[LDA on r2SCAN+rVV10 geometries] vacuum-separated HfO2 (001) slab containing 2 cation planes and constructed from the non-centrosymmetric orthorhombic structure (space group Pca2_1), polar axis [001], clean surfaces, cell relaxed in plane, unrelaxed areas, surfaces named by the polarization before relaxation (remark: not checked against measurements): energy of the crystal that it was cut from relative to the bulk monoclinic (P21/c) phase = 48.6 meV per cation
[PBEsol on r2SCAN+rVV10 geometries] vacuum-separated Hf0.5Zr0.5O2 (001) slab containing 6 cation planes and constructed from the non-centrosymmetric orthorhombic structure (space group Pca2_1), P ∥ c, alt. Hf/Zr planes, 1×2 cell, 1 O²⁻ per 53 Å² relocated from (−) face to (+) face (remark: not checked against measurements): energy of the crystal that it was cut from relative to the bulk monoclinic (P21/c) phase = 55.8 meV per cation
[r2SCAN+rVV10] freestanding ZrO2 membrane with (101) faces and 8 cation layers, derived from the centrosymmetric Pbcn polymorph, clean slab, indexed to a 5.0 × 5.6 × 5.2 Å bulk cell (remark: not checked against measurements): energy of the crystal that it was cut from relative to the bulk monoclinic (P21/c) phase = 142.5 meV per cation